formula; space group; system; theory; remark; result; experiment
Pd2In intermetallic; Pnma; temperature: 300 K; r²SCAN; "metallic, and in good metals electrons carry most of the heat; the lattice part leaves out scattering by electrons, so may be too high"; "electronic thermal conductivity κ_e at 300 K estimated using the Wiedemann-Franz law 68 W m⁻¹ K⁻¹; phonon thermal conductivity along the a axis 1.8 W m⁻¹ K⁻¹; b-axis lattice thermal conductivity 1.8 W m⁻¹ K⁻¹; κ_L,c 2.2 W m⁻¹ K⁻¹"; -
W2N; P63/mmc; at 300 K; r²SCAN; "metallic, and in good metals electrons carry most of the heat; the lattice part leaves out scattering by electrons, so may be too high"; "electronic thermal conductivity κ_e at 300 K estimated using the Wiedemann-Franz law 33 W m⁻¹ K⁻¹; phonon thermal conductivity along the a axis 160 W m⁻¹ K⁻¹; b-axis lattice thermal conductivity 160 W m⁻¹ K⁻¹; κ_L,c 46 W m⁻¹ K⁻¹"; -
scandium indium sulfide (ScIn2S4); Imma; temperature: 300 K; r²SCAN; "metallic, and in good metals electrons carry most of the heat; the lattice part leaves out scattering by electrons, so may be too high"; "electronic thermal conductivity κ_e at 300 K estimated using the Wiedemann-Franz law 4.5 W m⁻¹ K⁻¹; phonon thermal conductivity (κ_ph) 1.6 W m⁻¹ K⁻¹; lattice thermal conductivity κ_pure of isotopically pure material 1.6 W m⁻¹ K⁻¹; lattice thermal conductivity κ_L for 100 nm grains 1.3 W m⁻¹ K⁻¹; phonon thermal diffusivity D_ph 0.95 mm²/s; volumetric heat capacity at constant volume 1.65 MJ/(m³ K); anharmonic phonon line width in % of frequency (heat-capacity-weighted average) 4.3"; -
Mo2GaC MAX phase; -; temperature: 300 K; r²SCAN; "metallic, and in good metals electrons carry most of the heat; the lattice part leaves out scattering by electrons, so may be too high"; "electronic thermal conductivity κ_e at 300 K estimated using the Wiedemann-Franz law 23 W m⁻¹ K⁻¹; phonon thermal conductivity along the a axis 8.7 W m⁻¹ K⁻¹; b-axis lattice thermal conductivity 8.7 W m⁻¹ K⁻¹; κ_L,c 8.5 W m⁻¹ K⁻¹"; -
B8 aluminum arsenide; -; temperature: 300 K; r²SCAN; "metallic, and in good metals electrons carry most of the heat; the lattice part leaves out scattering by electrons, so may be too high"; "electronic thermal conductivity κ_e at 300 K estimated using the Wiedemann-Franz law 19 W m⁻¹ K⁻¹; single-grain lattice thermal conductivity κ_l (a axis, 100 nm grain) 3.0 W m⁻¹ K⁻¹; lattice thermal conductivity along the b axis within a single 100 nm grain 3.0 W m⁻¹ K⁻¹; intragrain lattice thermal conductivity along c for a grain size of 100 nm 5.1 W m⁻¹ K⁻¹"; -
rock-salt zirconium carbide; -; temperature: 300 K; r²SCAN; "metallic, and in good metals electrons carry most of the heat; the lattice part leaves out scattering by electrons, so may be too high"; "electronic thermal conductivity κ_e at 300 K estimated using the Wiedemann-Franz law 40 W m⁻¹ K⁻¹; phonon thermal conductivity (κ_ph) 58 W m⁻¹ K⁻¹; lattice thermal conductivity κ_pure of isotopically pure material 78 W m⁻¹ K⁻¹; lattice thermal conductivity κ_L for 100 nm grains 33 W m⁻¹ K⁻¹; phonon thermal diffusivity D_ph 24 mm²/s; volumetric heat capacity at constant volume 2.40 MJ/(m³ K); anharmonic phonon line width in % of frequency (heat-capacity-weighted average) 0.48"; thermal conductivity = 21 W/(m K) (face-centred cubic)
titanium germanide (Ti5Ge3); P63/mcm; temperature: 300 K; r²SCAN; "metallic, and in good metals electrons carry most of the heat; the lattice part leaves out scattering by electrons, so may be too high"; "electronic thermal conductivity κ_e at 300 K estimated using the Wiedemann-Franz law 13 W m⁻¹ K⁻¹; phonon thermal conductivity (κ_ph) 15 W m⁻¹ K⁻¹; lattice thermal conductivity κ_pure of isotopically pure material 17 W m⁻¹ K⁻¹; lattice thermal conductivity κ_L for 100 nm grains 9.2 W m⁻¹ K⁻¹; phonon thermal diffusivity D_ph 6.3 mm²/s; volumetric heat capacity at constant volume 2.35 MJ/(m³ K); anharmonic phonon line width in % of frequency (heat-capacity-weighted average) 0.31"; -
Mn2Ga5 intermetallic; P4/mbm; temperature: 300 K; r²SCAN; "metallic, and in good metals electrons carry most of the heat; the lattice part leaves out scattering by electrons, so may be too high"; "Wiedemann–Franz estimate of the electron thermal conductivity in PBEsol at 300 K 21 W m⁻¹ K⁻¹; phonon thermal conductivity (κ_ph) 5.2 W m⁻¹ K⁻¹; lattice thermal conductivity κ_pure of isotopically pure material 5.2 W m⁻¹ K⁻¹; lattice thermal conductivity κ_L for 100 nm grains 4.4 W m⁻¹ K⁻¹; phonon thermal diffusivity D_ph 2.0 mm²/s; volumetric heat capacity at constant volume 2.64 MJ/(m³ K); anharmonic phonon line width in % of frequency (heat-capacity-weighted average) 1.6"; -
kotulskite (PdTe); P63/mmc; at 300 K; r²SCAN; "metallic, and in good metals electrons carry most of the heat; the lattice part leaves out scattering by electrons, so may be too high"; "electronic thermal conductivity κ_e at 300 K estimated using the Wiedemann-Franz law 26 W m⁻¹ K⁻¹; phonon thermal conductivity along the a axis 1.1 W m⁻¹ K⁻¹; b-axis lattice thermal conductivity 1.1 W m⁻¹ K⁻¹; κ_L,c 1.6 W m⁻¹ K⁻¹"; -
Ni2Ge; Pnma; at 300 K; r²SCAN; "metallic, and in good metals electrons carry most of the heat; the lattice part leaves out scattering by electrons, so may be too high"; "electronic thermal conductivity κ_e at 300 K estimated using the Wiedemann-Franz law 33 W m⁻¹ K⁻¹; phonon thermal conductivity (κ_ph) 2.5 W m⁻¹ K⁻¹; lattice thermal conductivity κ_pure of isotopically pure material 2.5 W m⁻¹ K⁻¹; lattice thermal conductivity κ_L for 100 nm grains 2.2 W m⁻¹ K⁻¹; phonon thermal diffusivity D_ph 0.75 mm²/s; volumetric heat capacity at constant volume 3.34 MJ/(m³ K); anharmonic phonon line width in % of frequency (heat-capacity-weighted average) 3.4"; -
hafnium germanide (Hf3Ge2); P4/mbm; temperature: 300 K; r²SCAN; "metallic, and in good metals electrons carry most of the heat; the lattice part leaves out scattering by electrons, so may be too high"; "electronic thermal conductivity κ_e at 300 K estimated using the Wiedemann-Franz law 16 W m⁻¹ K⁻¹; phonon thermal conductivity (κ_ph) 12 W m⁻¹ K⁻¹; lattice thermal conductivity κ_pure of isotopically pure material 12 W m⁻¹ K⁻¹; lattice thermal conductivity κ_L for 100 nm grains 6.5 W m⁻¹ K⁻¹; phonon thermal diffusivity D_ph 5.6 mm²/s; volumetric heat capacity at constant volume 2.11 MJ/(m³ K); anharmonic phonon line width in % of frequency (heat-capacity-weighted average) 0.43"; -
epsilon-NiIn; -; temperature: 300 K; r²SCAN; "metallic, and in good metals electrons carry most of the heat; the lattice part leaves out scattering by electrons, so may be too high"; "electronic thermal conductivity κ_e at 300 K estimated using the Wiedemann-Franz law 89 W m⁻¹ K⁻¹; phonon thermal conductivity along the a axis 5.2 W m⁻¹ K⁻¹; b-axis lattice thermal conductivity 5.2 W m⁻¹ K⁻¹; κ_L,c 6.4 W m⁻¹ K⁻¹"; -
ZrGe (zirconium monogermanide); Pnma; temperature: 300 K; r²SCAN; "metallic, and in good metals electrons carry most of the heat; the lattice part leaves out scattering by electrons, so may be too high"; "electronic thermal conductivity κ_e at 300 K estimated using the Wiedemann-Franz law 27 W m⁻¹ K⁻¹; phonon thermal conductivity along the a axis 19 W m⁻¹ K⁻¹; b-axis lattice thermal conductivity 22 W m⁻¹ K⁻¹; κ_L,c 12 W m⁻¹ K⁻¹"; -